Y2VPO8 (I-4m2, #119) by WC (remark: doubtful: it includes the strain energy of another functional's geometry) => E_mix (ref. YPO4 and YVO4, both I41/amd) 6.799 meV per atom